clean GaN(10-10), ordered monolayer of the amine C6H7N (R-NH2 → RNH2*, R = phenyl), 2.43 molecules/nm², 2 per cell; rev-vdW-DF2 (remark: not checked against measurements; protons moved, so the layer isn't quite the equation's product); SAM formation energy per molecule vs the unfunctionalized surface and gas-phase precursor (negative if exothermic) -2.50 eV; area-normalized reaction energy with respect to the uncoated substrate and the vapor (negative values favorable) -6.1 eV/nm²
hafnium orthosilicate (space group I4_1/amd), Sn_Hf, charge -1, spin 1/2, about D2d symmetry, nucleus: Hf with 8 O at 2.08 to 2.27 Å, 6.59 Å from the atom with the most spin, mean of 4 alike; PBEsol on HSE06 geometries (remark: this charge is never the stable one; the isotropic part lacks core polarization); ¹⁷⁷Hf isotropic hyperfine parameter a_iso 4.10 MHz; axial part (A∥ − A_iso)/2 of the ¹⁷⁷Hf hyperfine tensor 0.21 MHz
adsorbed I atom on F-precovered Ru(0001), F precoverage 11.8 × 10¹⁴ cm⁻², simulation cell of 1.02 nm² in the surface plane; rev-vdW-DF2; shortest I-Ru distance (adsorbate I, surface Ru) 2.67 Å
monoclinic hafnium dioxide, Ti_Hf-H_i associate, net magnetization 0 μB (q = -1), 1 μB (q = -2), metastable geometry for q = -2; HSE06 (remark: one charge is never the lowest (negative U); the pair isn't bound at some charges); (−/2−) defect level above the top of the valence band 4.38 eV; (−/2−) defect level below the bottom of the conduction band 1.34 eV
rutile MgF2 (space group P42/mnm), Se on F's site, with the pure elements as reservoirs; HSE06 (remark: an unsure finite-size correction; not checked against measurements); defect formation energy at the valence band maximum (q = +5) -3.20 eV
supported 2-atom Ir cluster on adsorbate-free C54-TiSi2(001), putative global minimum, including any reaction with the surface; r2SCAN+rVV10 (remark: this method missed its lab check; it reacts with the surface, and a lower structure may well be missing; the thin slab distorts; the surface is metastable, as it has a lower form); energy per atom relative to the bulk metal -1.78 eV
amorphous In-Ga-Zn-O (In:Ga:Zn = 3:1:2), O atom (bonded to 2 In, 1 Ga and 1 Zn; 2.77 Å from the defect) at an O vacancy with one H 4.0 Å away (charge -1; as H on metal; the missing O was bonded to 2 In and 2 Zn; the metals nearest to the vacant site are In at 1.3 Å, In at 1.7 Å, In at 2.8 Å, Zn at 3.8 Å and Ga at 3.8 Å); r2SCAN (remark: not checked against measurements; a learned potential made the glass; metals trap two of the electrons, and in HSE06 such forms are almost never as stable as charge +1; without the cell's charged background, about 0.2 eV higher per unit of positive charge; with the core hole its sign may differ); ΔEB(O 1s, initial state) with respect to the pristine-film O average -0.35 eV; O 1s binding energy shift in the initial-state approximation, relative to the same atom without the defect -0.05 eV
w-aluminium nitride, Ge_Al-S_N associate, charge +1, spin 1/2, about Cs symmetry, nucleus: Al with 4 N at 1.88 to 1.92 Å, 2.67 Å from the atom with the most spin, mean of 2 alike; PBEsol on HSE06 geometries (remark: this charge is never the stable one); e²qQ/h of ²⁷Al -2.68 MHz; site spin magnetisation (Voronoi-cell integration) 0.043 electrons
cubic indium(III) phosphide (space group F-43m), Si_In-V_P associate, charge +1, spin 1/2, about Cs symmetry, nucleus: P with 1 Si at 2.28 Å and 3 In at 2.61 to 2.62 Å, 2.28 Å from the atom with the most spin, mean of 3 alike; HSE06 (remark: the isotropic part lacks core polarization); ³¹P Fermi contact hyperfine constant 66.4 MHz; dipolar ³¹P hyperfine coupling T (A∥ = A_iso + 2T) 18.2 MHz
first transition state in the aqueous cleavage of the Si-N bond of Si(OH)2F-NHSiH3 (a cluster model of silicon nitride) by F⁻ with NH4⁺, 3 further explicit waters, etchant at 1 mol/L, its parts already together, associative path; at this point: Si-F forms; B3LYP-D4/C-PCM; silicon–nitrogen separation along the bond to the leaving group 1.705 Å; imaginary frequency magnitude 86 cm^-1; length of the forming Si–F bond 2.411 Å; forming bond–leaving group bond angle 79 °
cubic indium sesquioxide, Ga_In-V_In associate, on In bonded to 6 O at 2.19 Å on average and In bonded to 6 O at 2.19 Å on average, magnetization 2 μB per cell at charge +1 and 1 μB per cell at charge 0; r2SCAN (remark: the same atoms are lower as another defect); mass-weighted displacement ΔQ between charge states +1 and 0 1.27 amu^½ Å; max. atomic displacement, +1/0 0.05 Å
bare Co(0001) surface, band of the skeletal bend at CH bonded to two C and Co (mixed with the Co-C stretch of CH bonded to two C and Co; the lower in wavenumber of 2 such; one mode per cell) at the reacting site after the step aniline → NHPh* + H* (aniline dissociates at a bond to H), lateral cell size 0.8 nm²; PBEsol (remark: such values missed their lab check in r2SCAN+rVV10; the product may have lower forms); ω_harm 519 cm^-1
hydroxylated rutile SnO2(110), with 4.7 terminal OH and 4.7 bridging OH per nm², ordered monolayer of the aminosilane C22H49NSi (O-H* + R-SiMe2(NMe2) → O-SiMe2R* + HNMe2, R = octadecyl), 2.33 molecules per nm², 1 per cell; r2SCAN+rVV10 on rev-vdW-DF2 geometries (remark: this kind of calculation missed its lab check; sensitive to the slab's thickness; such changes were mostly too negative); work function change upon coating (vacuum level shift, no band bending) -0.19 eV
a shorted capacitor of wurtzite AlN (0001) between IrAl(110) electrodes, 8 cation planes thick, CsCl-type IrAl strained to fit the film, abrupt single-domain model, polarized from bottom to top, with one N vacancy in the outermost layer at the bottom interface, one per 83 Å², neutral cell; r2SCAN+rVV10 (remark: not checked against measurements; the electrode is strained by up to 5.8%; an electrode reconstructed); E_f(vacancy) (vs. N2 at 0 K, uncorrected) 2.39 eV; defect-induced Bader electron gain of the bottom electrode's own atoms 2.01; defect-induced Bader electron gain of the top electrode's own atoms -0.06
a 4-atom Fe cluster on a free monolayer of MoS2, with one top S in 16 missing, lowest form found, unreacted with the surface; r2SCAN+rVV10 (remark: this method missed its lab check; each separated part has a vacancy of its own; rests on an intact structure that is metastable against reacting with the surface); per-atom dissociation energy of the supported cluster into isolated adatoms -0.37 eV; energy required to detach a single atom from the cluster onto the bare surface as an isolated adatom -0.21 eV; E_frag (2 + 2 atoms, fragments adsorbed) 0.71 eV
corundum (aluminium oxide), Te_O, total magnetic moment 0 μB for q = +4 and 1 μB for q = +3; HSE06 (remark: it has rearranged away from the named sites; one charge is never the lowest (negative U); an unsure charge correction; such energies were too low in their lab check); Eem^vert (e⁻ capture, initial q = +4) 3.12 eV; vertical excitation energy from the defect level to the CBM, initial charge state +3 6.27 eV; vertical photoluminescence energy for hole capture at charge +3 1.85 eV; vertical valence-band-to-defect transition energy, initial charge +4 4.99 eV